{"compound": "Ba1 La3 Lu1 O13 Si3", "space_group": "P2₁", "system": "temperature: 300", "method": "HSE06", "lattice thermal conductivity along c at 300 K by the Boltzmann equation in HSE06 [W/(m K)]": 1.34}